Task: estimate the EAM (force field) result for the Ag-Cu compound AgCu$_{8}$ in No. 139 (ε$_{biax}$ = +2.4% in the (001) plane, all other strains zero).
Answer: lowest zone-center optical phonon frequency (negative if imaginary) 53.04 1/cm

Task: estimate the GGA-PBEsol result for MgSnN$_{2}$ (magnesium tin nitride) in No. 122.
Answer: formation energy from the elements -0.45 eV per atom

Task: estimate the vdW-DF3-opt2 result for GeIn$_{2}$S$_{2}$Te$_{2}$ in No. 160.
Answer: average volume per atom 25.6 A^3/atom

Task: estimate the GGA-PBEsol result for hafnium aluminum silicide (HfAlSi) in No. 153.
Answer: density of electronic states g(E) within roughly 0.2 eV on either side of the Fermi level 0.779 states/eV per atom

Q: What does GGA-PBEsol give for CsSnTe$_{2}$S in No. 1?
A: The formation energy from the elements is -0.56 eV per atom.

Task: estimate the r²SCAN50 result for SnHfSi2O8 in C2/m.
Answer: calculated energy gap 8.43 eV

Q: What does GGA-PBEsol give for the Rh-Ni-Mg-In compound Rh$_{2}$Ni$_{2}$Mg$_{3}$In in No. 69 (ε$_{biax}$ = +3% in the (100) plane, all other strains zero) (remark: without LO-TO splitting)?
A: The maximum zone-center phonon frequency (no LO-TO splitting) is 306 1/cm.

Task: estimate the GGA-PBEsol result for Heusler MnRh2Ge in Fm-3m.
Answer: magnetic moment 1.16 μ_B/atom
In the lab, MnRh2Ge (Fm-3m) shows a saturation moment per atom of 1.07 μB (L21, spontaneous magnetisation at 4.2 or 5 K).

Task: estimate the rVV10 result for PtCl3I in C2/m (biaxial ε∥ = -2.4%, (001) plane).
Answer: lowest zone-center optical phonon frequency (negative if imaginary) 58.54 1/cm

Q: What does r²SCAN give for RbNaIn2Br4 in P2/m (on the lattice of KNaIn2Br4)?
A: The mean NN distance is 3.158 angstrom and the mean distance between the rubidium site and the 6 closest atoms is 3.277 angstrom.

Task: estimate the GGA-PBEsol result for HfSnGe2O8 in Cmmm (remark: doubtful: two programs disagree under PBEsol).
Answer: lattice thermal conductivity at room temperature, averaged over x, y and z 17.14 W/m-K and mean κ$_{lat}$ of the monoisotopic crystal at room temperature 17.44 W/m-K

Task: estimate the r²SCAN result for NbVN2 in Imm2 (+2.4% uniaxial strain along [001]).
Answer: calculated energy gap 0.00 eV

Task: estimate the r²SCAN+rVV10 result for Ba3PdO4 in I4/mmm.
Answer: formation energy from the elements -2.33 eV per atom

Task: estimate the r²SCAN+D3(BJ) result for ordered Al$_{0.5}$Ga$_{0.5}$Te in No. 8 (remark: doubtful).
Answer: electron effective mass 0.27 m_0

Task: estimate the r²SCAN result for CsLi2Cl2I in P21/m.
Answer: average distance between Li and its 2 nearest neighbours 2.275 angstrom

Task: estimate the GGA-PBEsol result for the Zr-Mo-Ir compound ZrMoIr$_{6}$ in No. 123.
Answer: resistivity ρ at 300 K 9.5 uOhm cm